{"compound": "hexagonal Ti8Al4C3O", "space_group": "P6_3/mmc", "method": "r2SCAN", "bulk modulus [GPa]": 151}